DFT results

Task: estimate the r2SCAN+rVV10 result for α-quartz SiO2(0001) with an initial geminal silanol density of 9.7 OH nm⁻², following HCl adsorption at 4.2 nm⁻² (cell area 1.44 nm²) (remark: from a provisional projection).
Answer: ICOHP(H-O), mean for added H bonded to 1 O -7.95 eV and avg. H-O bond order from ICOBI, added H on 1 O 0.61